Computed values

a free pair of neutral zinc and niobium atoms (lowest state found, E(AB) − E(A) − E(B)) was studied in scalar-relativistic r2SCAN (remark: not checked against measurements), where its interatomic potential at 0.7 Å equals 575.3 eV, its interatomic potential at 0.8 Å equals 334.9 eV, its interatomic potential at 0.9 Å equals 205.5 eV, its interatomic potential at 1 Å equals 130.4 eV, its interatomic potential at 1.1 Å equals 84.05 eV and its interatomic potential at 1.2 Å equals 54.68 eV.
Within transition-state theory with Eckart tunneling on PW6B95-D3(BJ)//ωB97X-D3(BJ), the gas-phase reaction between SiH₄ and atomic H yielding SiH₃ and H₂ by abstraction is found to have a log10 k_HPL at 100 °C (k in cm³/molecule/s) of -10.9, a log10 k_HPL at 200 °C (k in cm³/molecule/s) of -10.7, a log10 k_HPL at 300 °C (k in cm³/molecule/s) of -10.5 and a log10 k_HPL at 400 °C (k in cm³/molecule/s) of -10.3.
Within RPBE, a single Rh adatom at a B step (with a triangular microfacet), with Ge in every second site of its edge, of Rh(111) (remark: the adatom is metastable, as it's lower once it enters or rearranges the surface; the added element's arrangement is assumed) is found to have an adatom energy at the step bottom relative to the terrace of -0.773 eV.
An In atom (with a share of the trapped electrons; neighbours O at 2.11, 2.25, 2.34 and 2.50 Å; nearest metal In at 3.25 Å; 2.19 Å from the defect) at an O vacancy (charge 0; the missing O was bonded to 1 In, 1 Ga and 1 Zn; nearest metals Zn at 2.2 Å, In at 2.2 Å, Ga at 2.6 Å, Zn at 3.2 Å and Zn at 3.3 Å) in amorphous InGaZnO₄ with a low mass density of 5.53 g cm⁻³ was studied in r2SCAN (remark: such values missed their lab check, which had only other elements; a learned potential made the glass; it may ionize in a larger cell), where its ¹¹⁵In quadrupolar coupling constant C_Q equals -267 MHz and its EFG tensor asymmetry equals 0.37.